First-principles data

We ran DFT-r2SCAN on monoclinic Rb₃VO₃Se (P2₁/m) and found that its heat of formation is -2.14 eV/atom.

We ran r2SCAN+rVV10 on monoclinic C₆H₁₂O₆ (P2₁) and found that its heat of formation is -0.61 eV/atom.

When monoclinic AgVS₂ (C2/m) is calculated with DFT-r2SCAN, the heat of formation is -0.81 eV/atom.

When monoclinic MgMn₂Fe₂(PO₄)₄ (Pm) is calculated with r2SCAN+U, the heat of formation is -2.34 eV/atom.

When tetragonal Pd₇InAs₂Te₂ (I4/mmm) is calculated with DFT-r2SCAN, the heat of formation is -0.42 eV/atom.

We ran DFT-r2SCAN on tetragonal La₃Mn₂Si₂N₃ (I4/mmm) and found that its heat of formation is -1.13 eV/atom.

When tetragonal Sr₈AlRh₃O₁₆ (I4̄2m) is calculated with DFT-r2SCAN, the heat of formation is -2.42 eV/atom.

When L11 AgSbTe₂ is calculated with r2SCAN+rVV10, the heat of formation is -0.10 eV/atom. When AgSbTe2 (Fm-3m) is measured, the formation enthalpy is -44.5 kJ/mol (298 K, EMF).

We ran DFT-r2SCAN on orthorhombic LaNiAu₂ (Cmcm) and found that its heat of formation is -0.62 eV/atom.

We ran DFT-r2SCAN on cubic CuVO₃ (Im3̄) and found that its heat of formation is -1.84 eV/atom.

We ran DFT-r2SCAN on rhombohedral Ta₇V₆ (R3̄m) and found that its heat of formation is -0.06 eV/atom.

When monoclinic Y₆PtSe₃S₂ (C2/m) is calculated with DFT-r2SCAN, the heat of formation is -2.00 eV/atom.